crystal, case, functional, remark, log10 of the uptake rate on Ru(0001) over that on Si3N4 (150 °C), log10 of the uptake rate on Ru(0001) over that on Si3N4 (250 °C), log10 of the uptake rate on Ru(0001) over that on Si3N4 (350 °C)
bare Ru(0001) surface versus an amorphous Si3N4 surface with 4.3 NH2 per nm² and 4.3 NH per nm², "initial uptake of tricarbonyl(2,3-dimethylbutadiene)ruthenium after the inhibitor trimethoxy(propyl)silane (100 Pa; a layer with a one-molecule gap in each cell wherever it stays), 10 Pa precursor partial pressure", transition-state theory on rev-vdW-DF2//r2SCAN+rVV10 (no better than guessing on published processes), "this method missed its lab check on sticking probabilities; first steps on ideal surfaces, not a film's selectivity; one patch of a glass that a learned potential made; the slab has a lower form; this approach missed its lab check on selectivity; uptake on Ru(0001) is rough", 17.5, 15.0, 13.3